Crystal, Space group, Method, Density of electronic states at εF [per eV per atom]
La3Pt2Sn7, Cmmm, r²SCAN, 0.32
NbMn2Pd9, "P4/mmm, No. 123", r²SCAN, 0.55
PdBe4Al, "F-43m, No. 216", r²SCAN, 0.17
CaLaY2Te4, "P2/m, No. 10", r2SCAN+rVV10, 0.51